Computed values

Compound & System & Method & Remark & 0/-1 trap level above the Si$_{0.25}$Ge$_{0.75}$ valence band edge [eV] & -1/-2 trap level above the Si$_{0.25}$Ge$_{0.75}$ valence band edge [eV] \\
\hline
Ge dangling bond (backed by two Si and one Ge) with N in place of the Ge near the interface of SiO2 on relaxed Si0.25Ge0.75(001) & 0.9 Å into the Si0.25Ge0.75 from interface 1 & TASK & one site in one model; a metastable level in HSE06; the same calculation in HSE06 missed its lab check & 0.60 & 0.74 \\